Calculated properties

Q: What does HSE06 give for hydrogen at an interstitial site near the junction of orthorhombic-phase HfO2(100) and amorphous SiO2 (4.0 Å into the orthorhombic HfO2 from interface 2, bonded to 1 O at charge +1, bonded to 3 Hf at charge -1) (remark: one site in one model; a metastable level; the H stays a proton, with its electrons on the stack's own atoms; this method missed its lab check; includes rebonding)?
A: The vertical level above valence band of orthorhombic HfO2 (charge -1 to 0) is 0.74 eV, the relaxation energy after the vertical transition (charge -1 to 0) is 2.02 eV and the mass-weighted displacement ΔQ between the charge states (0/-1) is 8.4 amu^½ Å.